Compound	Symmetry	Functional	Formation energy [eV/atom]	observed
iron diboride	P2$_{1}$3	DFT-r2SCAN	0.2	-
NaPtGa$_{2}$ intermetallic	P$\bar{3}$m1	r2SCAN+rVV10	-0.5	-
calcium rhodium oxide CaRhO$_{3}$	I4/m	DFT-r2SCAN	-1.9	-
Th4Fe4AlSi3	P4mm	DFT-r2SCAN	-0.4	-
ScNi$_{4}$In intermetallic	F$\bar{4}$3m	DFT-r2SCAN	-0.4	-
rubidium zinc oxide Rb$_{2}$Zn$_{3}$O$_{4}$	C2/c	DFT-r2SCAN	-1.6	-
Ca2BN2H	Pnma	DFT-r2SCAN	-1.2	-
α-lithium oxide	-	HSEsol	-1.9	formation enthalpy -142.4 kcal/mol (fluorite type, 298 K)
Ir$_{4}$Be$_{3}$Zn intermetallic	P4/mmm	DFT-r2SCAN	-0.5	-
Pd$_{12}$GaTe$_{20}$Cl$_{3}$	P$\bar{3}$m1	r2SCAN+rVV10	-0.4	-
ScAu$_{2}$Al intermetallic	P6$_{3}$/mmc	DFT-r2SCAN	-0.8	-
holmium pentaphosphide	P2$_{1}$/m	DFT-r2SCAN	-0.6	-
Mg$_{7}$Cd$_{7}$Zn$_{13}$SnTe$_{28}$	C2	HSEsol	-0.6	-
Tm2Hf2O7	Ama2	DFT-HSE06	-3.7	-
Zr2Nb3AlGeSi2	P21	DFT-r2SCAN	-0.8	-
ZrGe$_{7}$O$_{16}$	P2	DFT-HSE06	-1.9	-
PaOI3	Cmcm	r2SCAN+rVV10	-1.8	-
BaPt$_{2}$In$_{2}$ intermetallic	I4/mmm	DFT-r2SCAN	-0.8	-
thallium strontium oxide Tl$_{2}$Sr$_{4}$O$_{7}$	Cmcm	DFT-r2SCAN	-2.1	-
Ti$_{2}$BO	R$\bar{3}$m	DFT-r2SCAN	-1.8	-
BeSiAs$_{2}$	P$\bar{4}$m2	DFT-r2SCAN	-0.3	-
Ca3PbSe4	I4/mmm	r2SCAN+rVV10	-1.9	-